{"compound": "Pd4Hg5Te", "space_group": "P-4m2", "method": "r2SCAN+rVV10", "volumetric mass density [g/cm^3]": 12.78, "formation energy with respect to competing phases [meV per atom]": 58, "atomisation energy per atom [eV/atom]": 2.59, "N(EF) [per eV per atom]": 0.40}
{"compound": "Ag4NiTe4", "space_group": "P-1", "method": "r2SCAN+rVV10", "volumetric mass density [g/cm^3]": 8.17, "formation energy with respect to competing phases [meV per atom]": 59, "atomisation energy per atom [eV/atom]": 3.14, "N(EF) [per eV per atom]": 0.22}
{"compound": "ZnAl2SiO6", "space_group": "P2/c", "method": "r2SCAN meta-GGA", "volumetric mass density [g/cm^3]": 4.31, "formation energy with respect to competing phases [meV per atom]": 63, "atomisation energy per atom [eV/atom]": 5.91}
{"compound": "SrMnO2", "space_group": "Pna21", "method": "r2SCAN meta-GGA", "volumetric mass density [g/cm^3]": 4.43, "formation energy with respect to competing phases [meV per atom]": 106, "atomisation energy per atom [eV/atom]": 5.06}
{"compound": "La5YGe4", "space_group": "Cc", "method": "r2SCAN meta-GGA", "volumetric mass density [g/cm^3]": 6.00, "formation energy with respect to competing phases [meV per atom]": 54, "atomisation energy per atom [eV/atom]": 4.80, "N(EF) [per eV per atom]": 0.55}
{"compound": "MgMn2Rh2P4", "space_group": "P21/m", "method": "r2SCAN+rVV10", "volumetric mass density [g/cm^3]": 5.94, "formation energy with respect to competing phases [meV per atom]": 121, "atomisation energy per atom [eV/atom]": 4.46, "N(EF) [per eV per atom]": 0.39}
{"compound": "Pt9Si", "space_group": "C2/m", "method": "r2SCAN meta-GGA", "volumetric mass density [g/cm^3]": 19.16, "formation energy with respect to competing phases [meV per atom]": 5, "atomisation energy per atom [eV/atom]": 5.82, "N(EF) [per eV per atom]": 1.24}
{"compound": "Fe4Ru3Ga", "space_group": "R-3m", "method": "r2SCAN meta-GGA", "volumetric mass density [g/cm^3]": 9.56, "atomisation energy per atom [eV/atom]": 5.11, "N(EF) [per eV per atom]": 0.749}
{"compound": "CuCoO(AsO4)", "space_group": "P-1", "method": "r2SCAN+U+rVV10", "volumetric mass density [g/cm^3]": 5.39, "formation energy with respect to competing phases [meV per atom]": 42}
{"compound": "Ni3Sn4", "space_group": "C2/m", "expt.": "density = 8.64 g/cm³", "method": "r2SCAN meta-GGA", "volumetric mass density [g/cm^3]": 8.71, "formation energy with respect to competing phases [meV per atom]": 7, "atomisation energy per atom [eV/atom]": 4.03, "N(EF) [per eV per atom]": 0.39}
{"compound": "CuSc2TaN4", "space_group": "P21/m", "method": "r2SCAN meta-GGA", "volumetric mass density [g/cm^3]": 6.78, "formation energy with respect to competing phases [meV per atom]": 50, "atomisation energy per atom [eV/atom]": 6.35}
{"compound": "Ba2CuInS4", "space_group": "P21", "method": "r2SCAN meta-GGA", "volumetric mass density [g/cm^3]": 4.43, "formation energy with respect to competing phases [meV per atom]": 46, "atomisation energy per atom [eV/atom]": 4.28}
{"compound": "LaSc3O6", "space_group": "P212121", "method": "r2SCAN meta-GGA", "volumetric mass density [g/cm^3]": 4.77, "formation energy with respect to competing phases [meV per atom]": 45, "atomisation energy per atom [eV/atom]": 7.11}
{"compound": "FeInWO6", "space_group": "P312", "method": "r2SCAN+U", "volumetric mass density [g/cm^3]": 7.20, "formation energy with respect to competing phases [meV per atom]": 32}
{"compound": "La2Mn3Pd9P4Te3", "space_group": "P-6", "method": "DFT (PBEsol)", "volumetric mass density [g/cm^3]": 8.66, "N(EF) [per eV per atom]": 0.43}
{"compound": "HfMnSn2", "space_group": "Cmmm", "system": "no spin", "method": "r2SCAN meta-GGA", "volumetric mass density [g/cm^3]": 10.44, "atomisation energy per atom [eV/atom]": 3.96, "N(EF) [per eV per atom]": 1.216}
{"compound": "SrSnO", "space_group": "P21/m", "method": "r2SCAN meta-GGA", "volumetric mass density [g/cm^3]": 5.12, "formation energy with respect to competing phases [meV per atom]": 62, "atomisation energy per atom [eV/atom]": 4.55, "N(EF) [per eV per atom]": 0.03}
{"compound": "ScGeBO5", "space_group": "P21/c", "method": "r2SCAN meta-GGA", "volumetric mass density [g/cm^3]": 4.20, "formation energy with respect to competing phases [meV per atom]": 56, "atomisation energy per atom [eV/atom]": 6.21}
{"compound": "AlHf3N5", "space_group": "Cmcm", "method": "r2SCAN meta-GGA", "volumetric mass density [g/cm^3]": 10.51, "formation energy with respect to competing phases [meV per atom]": 99, "atomisation energy per atom [eV/atom]": 6.90}
{"compound": "Fe4AlGe2Si4", "space_group": "P4/mmm", "system": "spin polarization neglected", "method": "r2SCAN meta-GGA", "volumetric mass density [g/cm^3]": 5.98, "atomisation energy per atom [eV/atom]": 4.55, "N(EF) [per eV per atom]": 0.34}
{"compound": "MnSb2Se5", "space_group": "P21/m", "method": "r2SCAN+rVV10", "volumetric mass density [g/cm^3]": 5.44, "formation energy with respect to competing phases [meV per atom]": 51, "atomisation energy per atom [eV/atom]": 3.21, "N(EF) [per eV per atom]": 0.19}
{"compound": "Si3As2Se3", "space_group": "P-1", "method": "r2SCAN+rVV10", "volumetric mass density [g/cm^3]": 3.84, "formation energy with respect to competing phases [meV per atom]": 38, "atomisation energy per atom [eV/atom]": 3.88}
{"compound": "Mn3IrAl", "space_group": "P212121", "method": "r2SCAN meta-GGA", "volumetric mass density [g/cm^3]": 8.69, "formation energy with respect to competing phases [meV per atom]": -22, "atomisation energy per atom [eV/atom]": 4.54, "N(EF) [per eV per atom]": 0.22}
{"compound": "WSi3", "space_group": "Pbcm", "method": "r2SCAN meta-GGA", "volumetric mass density [g/cm^3]": 7.53, "formation energy with respect to competing phases [meV per atom]": 145, "atomisation energy per atom [eV/atom]": 5.58, "N(EF) [per eV per atom]": 0.24}
{"compound": "MgFe3O4", "space_group": "P2/m", "method": "r2SCAN+U", "volumetric mass density [g/cm^3]": 5.30, "formation energy with respect to competing phases [meV per atom]": 33}
{"compound": "Ba2Y2S5", "space_group": "C2/m", "method": "r2SCAN meta-GGA", "volumetric mass density [g/cm^3]": 4.04, "formation energy with respect to competing phases [meV per atom]": 90, "atomisation energy per atom [eV/atom]": 5.39}
{"compound": "NbMoO2", "space_group": "Pm", "method": "r2SCAN meta-GGA", "volumetric mass density [g/cm^3]": 7.03, "formation energy with respect to competing phases [meV per atom]": 252, "atomisation energy per atom [eV/atom]": 6.28, "N(EF) [per eV per atom]": 0.45}
{"compound": "Ag3ZrNbS5", "space_group": "P4mm", "method": "r2SCAN+rVV10", "volumetric mass density [g/cm^3]": 5.97, "formation energy with respect to competing phases [meV per atom]": 245, "atomisation energy per atom [eV/atom]": 4.47, "N(EF) [per eV per atom]": 0.13}
{"compound": "Fe2O3", "space_group": "C2/m", "expt.": "Fe2O3 (hematite, R-3c): density = 5.26 g/cm³ (specific gravity)", "method": "r2SCAN+U+rVV10", "volumetric mass density [g/cm^3]": 4.89, "formation energy with respect to competing phases [meV per atom]": 55}
{"compound": "Ta2CuB2", "space_group": "Immm", "method": "r2SCAN meta-GGA", "volumetric mass density [g/cm^3]": 13.20, "formation energy with respect to competing phases [meV per atom]": 137, "atomisation energy per atom [eV/atom]": 7.01, "N(EF) [per eV per atom]": 0.26}
{"compound": "Cr4B", "space_group": "Cmcm", "expt.": "Cr4B (Fddd): density = 6.24 g/cm³ (X-ray)", "method": "r2SCAN meta-GGA", "volumetric mass density [g/cm^3]": 6.63, "formation energy with respect to competing phases [meV per atom]": 41, "atomisation energy per atom [eV/atom]": 4.16, "N(EF) [per eV per atom]": 0.34}
{"compound": "In2V2Te5", "space_group": "P63/mmc", "method": "r2SCAN+rVV10", "volumetric mass density [g/cm^3]": 5.89, "formation energy with respect to competing phases [meV per atom]": 3, "atomisation energy per atom [eV/atom]": 3.59}